Within r2SCAN+rVV10, ordered Cs₀.₅K₁.₅CuP (space group #6) is found to have an electron effective mass of 0.42 m_e.

Ga₂ZnAg₅ (space group #71) was studied in r2SCAN meta-GGA, where its volume equals 17.2 Å³/atom.

Within r2SCAN meta-GGA, Pd₉Mn₂Sc (space group #123) (remark: metallic, and in good metals electrons carry most of the heat) is found to have a bulk over shear modulus of 2.75, a longitudinal sound speed of 4.84 km/s, a transverse sound speed of 2.40 km/s, a mean sound speed of 2.69 km/s, a Debye temperature of 324 K and a minimum lattice thermal conductivity of 0.88 W/(m K).

TlTaOBr2Cl2 (space group C2) was studied in r2SCAN+rVV10, where its electrons per atom (filled shells, O 2p) equals 4.8, its band centre from the valence band top (filled shells, O 2p) equals -3.32 eV, its electrons per atom (filled shells, Br 4p) equals 5.3, its band centre from the valence band top (filled shells, Br 4p) equals -1.65 eV, its electrons per atom (filled shells, Cl 3p) equals 5.3 and its band centre from the valence band top (filled shells, Cl 3p) equals -2.31 eV.